Calculated properties

[r²SCAN] F at the Σ7 (0001) twist grain boundary in hcp Ru, substituting on the most compressed Ru site, one solute atom per 1.33 nm² (remark: this method missed its lab check): energy of the segregated solute minus that of the solute on a substitutional site in bulk Ru = -0.31 eV